Simulation summary

We ran r2SCAN+rVV10 on rescaled rev-vdW-DF2 geometries on outward diffusion of H at the Sc-terminated ScSi(010) surface (axes c < a < b, the most weakly bound atom of an adsorbed layer of 10.3 H atoms/nm² (6 per cell), with the others left on the surface, from its most stable site up to 2.15 Å deep to that on the surface) (remark: not checked against measurements) and found that its overall ΔE‡ (no ZPE correction) is 0.44 eV.
When the reaction Hf(N(CH3)2)2(NH3)(Cp)* → Hf(N(CH3)2)2(NH2)(Cp)* + H* on Hf/N-terminated HfN(100) is calculated with optB88-vdW//rev-vdW-DF2 (remark: this method puts whole depositions too far uphill), the reaction energy E_rxn, non-interacting separate adsorbates is -1.72 eV.
We ran r2SCAN ΔSCF on r2SCAN+rVV10 geometries on an F atom (in C2F3O2; bonded to C; one of 3 alike) of the adsorbed product of the step OH* + CF3COOH → O2CCF3* + H2O on hydroxylated bixbyite In2O3(111) substrate with 3.4 × 10¹⁴ bridging OH groups/cm² (surface coverage 0.56 nm⁻²) (remark: not checked against measurements; the product may have lower forms) and found that its EB(F 1s) − EB(F 1s, F bonded to C in CF3COOH gas) is -1.63 eV, its initial-state contribution to the F 1s core-level shift relative to F bonded to C in gas-phase CF3COOH is -0.63 eV and its F 1s core-level shift minus its initial-state part, relative to F bonded to C in gas-phase CF3COOH is -1.00 eV.
When Ca interstitial in a-La2Si2O7 (EF = Eg/2 above the VBM) is calculated with HSE06 on r2SCAN geometries (remark: not checked against measurements; a learned potential made the glass), the preferred charge state is 2 e.
When an In atom (bonded to 5 O and 1 H; to 6 O without the defect; 2.34 Å from the defect) at an O vacancy holding one H (charge +1; as H on metal; the missing O was bonded to 1 In and 3 Zn; nearest metals Zn at 1.8 Å, Zn at 2.0 Å, In at 2.4 Å, Zn at 2.5 Å and Zn at 3.0 Å) in amorphous In-Zn oxide (In:Zn = 1:3) is calculated with r²SCAN (remark: not checked against measurements; a learned potential made the glass; without the cell's charged background, about 0.2 eV higher per unit of positive charge; with the core hole its sign may differ), the In 1s binding energy shift in the initial-state approximation, relative to the In mean in the pristine film is 0.41 eV and the initial-state In 1s core-level shift (CLS) from the same atom's binding energy in the pristine structure is 0.41 eV.
When a surface Ta atom (bonded to 10 Ta, and to Si of the adsorbate; level with the adsorbate-free surface's top heavy atom) beside reacted SiMe3Cl (split into C3H9Si (on Ta) and Cl (on Ta)) on uncovered (110) face of tantalum (surface coverage 0.81 nm⁻²) is calculated with r2SCAN on r2SCAN+rVV10 geometries (remark: other products may be lower), the net Bader charge of the tantalum atom in the ground state is 0.09 e and the net Bader charge of the core-ionized tantalum atom, core-hole charge included is -0.66 e.
We ran BEEF-vdW on rescaled rev-vdW-DF2 geometries on Pd in place of one Ir atom 0.3 Å below the Al/Ir-terminated IrAl(110) surface (remark: the same calculation in rev-vdW-DF2 missed its lab check on pure metals) and found that its reaction energy ΔE for host + Pd(s) → Pd-substituted host + Ir(s) is -0.25 eV and its energy change on moving the impurity to this site from an equivalent site 4.4 Å below the surface is -0.73 eV.
We ran r²SCAN on an O atom (bonded to 2 In, 1 Ga and 1 Zn; 2.62 Å from the defect) at interstitial H (charge -1; as a hydroxyl; nearest metals Zn at 2.6 Å, Zn at 2.6 Å, In at 2.6 Å, In at 2.8 Å and In at 2.8 Å) in amorphous In-Ga-Zn-O (In:Ga:Zn = 2:1:3) (remark: not checked against measurements; a learned potential made the glass; it may ionize in a larger cell; metals trap two of the electrons, and in HSE06 such forms are almost never as stable as charge +1; includes a lasting rearrangement of the glass; without the cell's charged background, about 0.2 eV higher per unit of positive charge; with the core hole its sign may differ) and found that its O 1s binding energy shift in the initial-state approximation, relative to the O mean in the pristine film is 0.36 eV and its initial-state O 1s core-level shift (CLS) from the same atom's binding energy in the pristine structure is -0.15 eV.
When C at the O position complexed with Cu in an interstitial position in α-Al2O3 (defect charge 0, C1 point symmetry) is calculated with r²SCAN, the average distance between the defect C atom and 3 neighboring Al atoms is 1.920 Å and the net μ_spin is 1 μ_B.
We ran r²SCAN on gallium-doped ZrO2, antipolar orthorhombic phase (Pbca), 6.25% of cation sites doped, 1.56% of oxygen sites vacant as compensation (epitaxially strained to the (111) plane of the polar phase at +2% biaxial strain, in its own lowest-energy orientation, single Zr30Ga2O63 SQS) (remark: not checked against measurements) and found that its shortest pseudocubic lattice parameter is 5.085 Å, its middle pseudocubic lattice parameter is 5.135 Å and its longest pseudocubic lattice constant is 5.290 Å.
We ran r2SCAN-D4/SMD//B3LYP-D4 on Sn–O bond cleavage in Sn(OH)-OSnOH (a cluster model of SnO) by HF together with H3O⁺ in aqueous solution (3 additional explicit water molecules, 1 M preassociated etchant, incoming ligand binds to the metal first) (remark: this method missed its lab check; includes the metal's uptake of water; the metal may hold too few waters; forms with a further bridge, which can be much lower, were left out) and found that its free energy of the pre-reaction complex with respect to the isolated reactants at 25 °C is -132.0 kJ/mol, its Gibbs free energy of the first transition state (Sn-F bond formation) relative to the separated reactants at 25 °C is -115.8 kJ/mol, its Gibbs free energy change from the separated reactants to the bond-intact intermediate bearing a new non-water ligand on the metal center at 25 °C is -160.4 kJ/mol and its Gibbs free energy of the product complex relative to the separated reactants at 25 °C is -142.4 kJ/mol.
When a C atom (in C5H7O2; bonded to H and 2 C) of reacted acetylacetone (enol) (split into C5H7O2 (on Y) and H (on O)) on clean (111) facet of bixbyite-structured Y2O3 (surface coverage 0.52 nm⁻²) is calculated with r2SCAN on r2SCAN+rVV10 geometries (remark: other products may be lower), the net Bader charge of the carbon atom in the ground state is 0.03 e, the net Bader charge of the core-ionized carbon atom, core-hole charge included is -1.26 e and the Bader electrons gained by the adsorbate upon core-hole creation (overestimates the charge transfer) is 0.15.